DFT results

LiRhAl$_{2}$ (Fm$\bar{3}$m), crystal structure from r2SCAN | LAK | mean Fermi velocity 9.25 ×10⁵ m/s
Heusler LaAg$_{2}$In, crystal structure from r2SCAN | LAK (remark: the lattice has imaginary phonons at 295 K in one or more functionals) | mean Fermi velocity 6.84 ×10⁵ m/s
epsilon-dititanium nitride (P4$_{2}$/mnm), crystal structure from r2SCAN | DFT-PBEsol | mean Fermi velocity 3.86 ×10⁵ m/s
Lu$_{3}$Ir (Pnma), r²SCAN geometry, c < a < b setting | DFT (r2SCAN) | mean Fermi velocity 2.87 ×10⁵ m/s
MgZn2-type ScRe$_{2}$, crystal structure from r2SCAN | DFT-PBEsol | mean Fermi velocity 4.21 ×10⁵ m/s
YNiGa (Pnma), r2SCAN-optimized geometry with lattice parameters b < a < c | LAK | mean Fermi velocity 4.06 ×10⁵ m/s
La2InSi2 (Pbam), r2SCAN structure, axes c < a < b | r2SCAN + spin-orbit coupling | mean Fermi velocity 4.40 ×10⁵ m/s
ZrB$_{12}$ (zirconium dodecaboride) (Fm$\bar{3}$m), crystal structure from r2SCAN | hybrid DFT (HSE06) | mean Fermi velocity 13.0 ×10⁵ m/s
Pd$_{3}$P (Pnma), r²SCAN geometry, c < a < b setting | LAK | mean Fermi velocity 5.26 ×10⁵ m/s
LiCa$_{2}$Ge$_{3}$ (Pnnm), r²SCAN geometry, c < a < b setting | LAK | mean Fermi velocity 6.30 ×10⁵ m/s
NbSn$_{2}$ (Fddd), r2SCAN-relaxed structure, a < b < c | r2SCAN + spin-orbit coupling | mean Fermi velocity 4.31 ×10⁵ m/s
Zr$_{5}$Pb$_{3}$ (P6$_{3}$/mcm), crystal structure from r2SCAN | hybrid DFT (HSE06) | mean Fermi velocity 3.97 ×10⁵ m/s
B32 sodium thallide, crystal structure from r2SCAN | r2SCAN + spin-orbit coupling (remark: the lattice has imaginary phonons at 295 K in one or more functionals) | mean Fermi velocity 4.36 ×10⁵ m/s
B2 LaMg (Pm$\bar{3}$m), crystal structure from r2SCAN | DFT-PBEsol | mean Fermi velocity 3.96 ×10⁵ m/s
ZrRuSi (P$\bar{6}$2m), crystal structure from r2SCAN | DFT-PBEsol | mean Fermi velocity 4.83 ×10⁵ m/s
Zr2PdH2 (I4/mmm), r2SCAN structure | DFT (r2SCAN) | mean Fermi velocity 4.53 ×10⁵ m/s